Simulation summary

- Mg$_{2}$GaSi [P2$_{1}$/m]: r2SCAN field gradient Vzz (Ga) -2.25 ×10²¹ V/m², field gradient's asymmetry (Ga) 0.32, quadrupole coupling size (Ga) 9.30 MHz, highest NQR line (Ga) 4.73 MHz, field gradient Vzz (Si) 0.95 ×10²¹ V/m², field gradient's asymmetry (Si) 0.97
- Fe$_{4}$Co$_{2}$SnSi [P$\bar{4}$m2]: r2SCAN interband ε2 (3 eV) 12, interband ε2 (5 eV) 6.7
- C$_{10}$H$_{8}$F$_{2}$O$_{2}$ [P$\bar{1}$]: r²SCAN+rVV10 distance to the next valence band 0.02 eV
- Ba$_{2}$Pt$_{3}$IrO$_{12}$ [C2/m]: r2SCAN plasma frequency 1.36 eV, rms Fermi velocity 1.93 ×10⁵ m/s, resistivity times mean free path 56.4 ×10⁻¹⁶ Ω m², lowest plasma frequency 0.61 eV, highest plasma frequency 1.85 eV, resistivity times mean free path along best axis 33.1 ×10⁻¹⁶ Ω m²
- Hf$_{2}$NiAs [P2$_{1}$/m]: r2SCAN resistivity times mean free path along worst axis 39.9 ×10⁻¹⁶ Ω m²
- C$_{14}$H$_{12}$N$_{6}$O$_{6}$Zn [P2$_{1}$/c]: r²SCAN+rVV10 electron density of states mass 7.9 m_e, effective density of conduction states at 300 K 5.6e+20 per cm³, distance to the next conduction band 0.00 eV, hole mass 7.0 m_e, hole density of states mass 10 m_e, effective density of valence states at 300 K 8.2e+20 per cm³
- Ni$_{6}$Pd$_{5}$Pt [Immm]: r2SCAN states at the Fermi level 1.23 per eV per atom
- Rb6CaCl8 [R-3]: r²SCAN+rVV10 mean Bader charge (Rb) 0.86 e, mean Bader charge (Ca) 1.59 e, mean Bader charge (Cl) -0.84 e
- Zr$_{6}$RhPd [R$\bar{3}$]: r2SCAN states at the Fermi level 0.99 per eV per atom
- Y3Ga5 [Cmcm]: r2SCAN unscreened plasma energy of free electrons 3.20 eV, least unscreened plasma energy over polarisations 2.56 eV, lowest plasmon 13.86 eV, plasmonic quality −ε1/ε2 at 633 nm 0.03, sunlight absorbed by an opaque piece 42 %, daylight through a 10 nm film 27 %
- Ti$_{3}$Ga$_{2}$Al$_{3}$ [Pmmm]: r2SCAN resistivity times mean free path along worst axis 17.6 ×10⁻¹⁶ Ω m²
- Ca$_{6}$In$_{5}$Ga [Cmmm]: r2SCAN width of hyperbolic range 0.00 eV, mean interband ε2 from 800 to 2500 nm 13
- Mg2Ta2Ir3 [R-3m]: r2SCAN wavelength (dip in reflectance) 450 nm, reflectance (dip in reflectance) 43 %
- Mn$_{2}$Ru [Cmcm], 99Ru Mössbauer spectrum: r2SCAN isomer shift against Ru metal (Ru) -0.13 mm/s, quadrupole coupling (Ru) 0.09 mm/s, field gradient Vzz (Ru) 1.14 ×10²¹ V/m², field gradient's asymmetry (Ru) 0.28
- Fr4RuO4 [I4/m], 99Ru Mössbauer spectrum: r²SCAN+rVV10 isomer shift against Ru metal (Ru) 0.30 mm/s, quadrupole coupling (Ru) 0.04 mm/s, field gradient Vzz (Ru) 0.52 ×10²¹ V/m², field gradient's asymmetry (Ru) 0.00
- La$_{6}$IrO$_{12}$ [R$\bar{3}$]: r²SCAN shifted to the HSE06 gap theoretical onset above band gap 0.04 eV, onset of direct absorption at 10 per μm 2.94 eV, direct absorption at 589 nm 0.00 per μm, efficiency of an ideal solar cell 0.5 μm thick by direct absorption 11.8 %